compound	symmetry	case	functional	remark	result	measured
SSb2Te2	R3m	at 1.5 GPa	GW (G0W0@PBE)	doubtful: the step to a band edge, which was taken from another method's bands, may not hold here	calculated minimum direct energy gap 0.416 eV	-
Co15Gd2Ni2	R-3m	-	PBE+U	-	magnetization M 0.47 μ_B/atom	-
ordered W0.75Mo0.25Se1.5Te0.5	P3m1	+1.5% biaxial strain in the (0001) plane	rev-vdW-DF2	-	hole effective mass (harmonic mean over directions) 0.828 m_0	-
O2Pd	I4_1/amd	-0.5% uniaxial strain along [001]	PBE	-	a-axis lattice constant 3.983 Å; lattice parameter c 9.721 Å; mass density 5.963 g/cc; mean nearest-neighbor separation 1.984 Å; shortest center-to-vertex distance in the O coordination polyhedron 1.984 Å; maximum distance from O to its first-shell neighbors 2.041 Å	unstrained O2Pd (rutile, P42/mnm): density 7.44 g/cm³ (powder, pycnometric)